A sheet of MoTe2 in P-6m2 (3 layers) was studied in rVV10 (remark: doubtful), where its ionization potential equals 4.95 eV. In experiments on MoTe2 (P63/mmc), the ionisation energy is 4.9 eV ((0001) face, photoemission).
Within HSEsol, Ca2Zn3In in Cm is found to have a density of states within about 0.2 eV of the Fermi level of 0.380 states/eV per atom.
Ti$_3$MoC$_3$ in Cmcm, #63 was studied in PBEsol (remark: without LO-TO splitting), where its top optical phonon equals 721 cm⁻¹.
RbTlS in C2/m, #12 was studied in r²SCAN, where its lattice constant a equals 13.41 Å, its lattice constant b equals 4.421 Å and its lattice constant c equals 7.721 Å.
Within r²SCAN, the (11-20) surface of La2Zr3Zn2 in R3m (12.7 Å film) is found to have a density of states within about 0.2 eV of the Fermi level of 0.924 states/eV per atom.
Within rSCAN, In substituting for Cd in MgCdHg2Te4 in P-42m (1 in 4) (remark: doubtful: it includes the strain energy of another functional's geometry) is found to have a substitution energy of 0.88 eV.
Within HSE06, Sr$_2$ZnSb$_2$(1 0 0) in Cmc2$_1$, #36 (film 4.6 angstroms in thickness) is found to have an electron affinity of 1.58 eV.
ZrRuIn(1 1 0) in Cmcm, #63 (film 8.1 angstroms in thickness) was studied in MS-PBEl (remark: doubtful: it includes the strain energy of another functional's geometry), where its surface energy equals 1.71 J/m².
The (010) surface of LiCaGaN2 in P21/c (6.9 Å film) was studied in r²SCAN, where its surface energy equals 1.41 J/m².
Within HSE06, BaMnIn3 in Pm-3m (remark: doubtful) is found to have a volume of 28.9 Å³ per atom.
Within optB88-vdW, La$_2$Al$_2$Se in R-3m, #166 is found to have a density of states within about 0.2 eV of the Fermi level of 0.442 states/eV per atom.
Gd$_2$Pd$_4$Si$_3$Ge in Amm2, #38 was studied in HISS, where its calculated band gap equals 0.00 eV.
Bi$_4$Y$_3$InO$_{12}$ in P1, #1 was studied in PBEsol, where its median energy of the optical transitions equals 6.084 eV and its energy of mixing from BiInO3 and BiYO3 in the Pna21 structure equals 2.807 meV/atom.
Within PET-OMat-S (machine-learned potential), the (001) surface of EuIrSn2 in Cmcm (11.2 Å film) is found to have a surface energy of 0.87 J/m².
Within LDA, a neutral nitrogen vacancy in InGaNAs in Pmm2, #25 (32-atom simulation cell) is found to have a density of states within about 0.4 eV of the Fermi level of 0.198 states/eV per atom.
Within r²SCAN+rVV10, a neutral selenium vacancy (site 1 of 2) in NbW$_3$S$_4$Se$_4$ in P-6m2, #187 (36-atom simulation cell) is found to have a density of states within about 0.4 eV of the Fermi level of 0.245 states/eV per atom.